Simulation summary

Within r2SCAN+rVV10, rhombohedral Ba3YbInS6 (space group R-3c, rhombohedral) is found to have a nearest neighbours (In–S) of 2.62 Å, a nearest neighbours (Yb–S) of 2.75 Å and a nearest neighbours (Ba–S) of 3.16 Å. monoclinic MnFe3(PO4)4 (space group Pm, monoclinic) was studied in r2SCAN+U, where its nearest neighbours (P–O) equals 1.51 Å, its nearest neighbours (Mn–O) equals 1.86 Å and its nearest neighbours (Fe–O) equals 1.91 Å. K2NiS2 (space group Immm) was studied in r²SCAN, where its nearest neighbours (Ni–S) equals 2.24 Å and its nearest neighbours (K–S) equals 3.23 Å. tetragonal MgRh2Sb (space group P4/mmm, tetragonal) was studied in r²SCAN, where its nearest neighbours (Mg–Rh) equals 2.75 Å and its nearest neighbours (Rh–Sb) equals 2.75 Å. rhombohedral Pd2CuAg (space group R-3m, rhombohedral) was studied in r²SCAN, where its nearest neighbours (Pd–Cu) equals 2.60 Å and its nearest neighbours (Ag–Ag) equals 2.78 Å. Within r2SCAN+rVV10, C17H11CoN3O4 (space group Pc) is found to have a nearest neighbours (C–H) of 1.08 Å, a nearest neighbours (C–O) of 1.24 Å, a nearest neighbours (C–N) of 1.33 Å, a nearest neighbours (C–C) of 1.38 Å and a nearest neighbours (Co–O) of 1.99 Å. monoclinic Na2InUBr8 (space group P2/m, monoclinic) was studied in r2SCAN+U, where its nearest neighbours (In–Br) equals 2.63 Å, its nearest neighbours (U–Br) equals 2.86 Å and its nearest neighbours (Na–Br) equals 2.89 Å. orthorhombic MgNiPd14 (space group Amm2, orthorhombic) was studied in r²SCAN, where its nearest neighbours (Ni–Pd) equals 2.66 Å, its nearest neighbours (Mg–Pd) equals 2.69 Å and its nearest neighbours (Pd–Pd) equals 2.72 Å. cubic Rh2ZnSn (space group Fm-3m, cubic) was studied in r²SCAN, where its nearest neighbours (Rh–Sn) equals 2.69 Å and its nearest neighbours (Rh–Zn) equals 2.69 Å. Within r²SCAN, monoclinic Sr3Mg2In4 (space group C2/m, monoclinic) is found to have a nearest neighbours (Mg–In) of 2.90 Å and a nearest neighbours (Sr–In) of 3.46 Å. cubic Ho4FeGa12 (space group Im-3m, cubic) was studied in r²SCAN, where its nearest neighbours (Fe–Ga) equals 2.46 Å, its nearest neighbours (Ga–Ga) equals 2.78 Å and its nearest neighbours (Ho–Ga) equals 3.01 Å. Within r2SCAN+rVV10, In4AtBr3 (space group Cmmm) is found to have a nearest neighbours (In–Br) of 3.23 Å and a nearest neighbours (In–At) of 3.43 Å. Within r2SCAN+rVV10, triclinic ordered K0.5Li0.5NpCl4 (space group P-1, triclinic) is found to have a nearest neighbours (Li–Cl) of 2.53 Å, a nearest neighbours (Np–Cl) of 2.69 Å and a nearest neighbours (K–Cl) of 3.01 Å. ThSi (space group Pnma) was studied in r²SCAN, where its nearest neighbours (Si–Si) equals 2.62 Å and its nearest neighbours (Th–Si) equals 3.06 Å. Within r²SCAN, orthorhombic HfZr2As3 (space group Immm, orthorhombic) is found to have a nearest neighbours (Hf–As) of 2.69 Å and a nearest neighbours (Zr–As) of 2.72 Å. orthorhombic ZnTe5 (space group Cmmm, orthorhombic) was studied in r2SCAN+rVV10, where its nearest neighbours (Zn–Te) equals 2.83 Å and its nearest neighbours (Te–Te) equals 3.01 Å. tetragonal HfZrMnRh (space group P4mm, tetragonal) was studied in r²SCAN, where its nearest neighbours (Hf–Mn) equals 2.73 Å, its nearest neighbours (Zr–Mn) equals 2.74 Å and its nearest neighbours (Hf–Rh) equals 2.81 Å. Within r2SCAN+rVV10, triclinic C11H8BrNO3 (space group P-1, triclinic) is found to have a nearest neighbours (C–H) of 1.08 Å, a nearest neighbours (C–N) of 1.16 Å, a nearest neighbours (C–O) of 1.21 Å, a nearest neighbours (C–C) of 1.35 Å and a nearest neighbours (C–Br) of 1.96 Å. Within r2SCAN+U, triclinic SrCaV(PO4)2 (space group P-1, triclinic) is found to have a nearest neighbours (P–O) of 1.51 Å, a nearest neighbours (V–O) of 2.09 Å, a nearest neighbours (Ca–O) of 2.28 Å and a nearest neighbours (Sr–O) of 2.55 Å. Within r²SCAN, monoclinic Na2BiCrSe4 (space group P2/m, monoclinic) is found to have a nearest neighbours (Cr–Se) of 2.62 Å, a nearest neighbours (Bi–Se) of 2.90 Å and a nearest neighbours (Na–Se) of 2.90 Å. orthorhombic Ag2GeSbSe4 (space group Pmn2_1, orthorhombic) was studied in r2SCAN+rVV10, where its nearest neighbours (Ge–Se) equals 2.59 Å, its nearest neighbours (Sb–Se) equals 2.71 Å and its nearest neighbours (Ag–Se) equals 2.79 Å. tetragonal CrAg8 (space group I4/mmm, tetragonal) was studied in r²SCAN, where its nearest neighbours (Ag–Ag) equals 2.89 Å and its nearest neighbours (Cr–Ag) equals 2.89 Å. Within r²SCAN, tetragonal TiSiS (space group P4/nmm, tetragonal) is found to have a nearest neighbours (Si–Si) of 2.41 Å and a nearest neighbours (Ti–S) of 2.55 Å. Ca8Rh2In (space group C2) was studied in r²SCAN, where its nearest neighbours (Ca–Rh) equals 2.88 Å and its nearest neighbours (Ca–In) equals 3.15 Å. monoclinic ordered Sc3GeTe0.5S1.5 (space group C2/m, monoclinic) was studied in r²SCAN, where its nearest neighbours (Sc–S) equals 2.57 Å, its nearest neighbours (Sc–Ge) equals 2.68 Å and its nearest neighbours (Sc–Te) equals 2.87 Å. Within r2SCAN+U, monoclinic CoAu2F8 (space group P2_1/c, monoclinic) is found to have a nearest neighbours (Au–F) of 1.91 Å and a nearest neighbours (Co–F) of 2.00 Å. Within r²SCAN, rhombohedral Ba2PtGaO6 (space group R-3m, rhombohedral) is found to have a nearest neighbours (Ga–O) of 1.94 Å, a nearest neighbours (Pt–O) of 1.98 Å and a nearest neighbours (Ba–O) of 2.80 Å. orthorhombic Y4InGaO (space group Cmcm, orthorhombic) was studied in r²SCAN, where its nearest neighbours (Y–O) equals 2.30 Å, its nearest neighbours (Y–Ga) equals 3.01 Å and its nearest neighbours (Y–In) equals 3.14 Å. tetragonal YbPd5Al2 (space group I4/mmm, tetragonal) was studied in r²SCAN, where its nearest neighbours (Pd–Al) equals 2.55 Å and its nearest neighbours (Yb–Pd) equals 2.90 Å. trigonal RbSrHoBr6 (space group P-31c, trigonal) was studied in r2SCAN+rVV10, where its nearest neighbours (Ho–Br) equals 2.78 Å, its nearest neighbours (Sr–Br) equals 3.03 Å and its nearest neighbours (Rb–Br) equals 3.38 Å. trigonal GdDyCu2O4 (space group P-3m1, trigonal) was studied in r²SCAN, where its nearest neighbours (Cu–O) equals 1.81 Å, its nearest neighbours (Dy–O) equals 2.29 Å and its nearest neighbours (Gd–O) equals 2.31 Å. Within r²SCAN, monoclinic Mg2Zn2As3 (space group C2/m, monoclinic) is found to have a nearest neighbours (Zn–As) of 2.48 Å and a nearest neighbours (Mg–As) of 2.67 Å.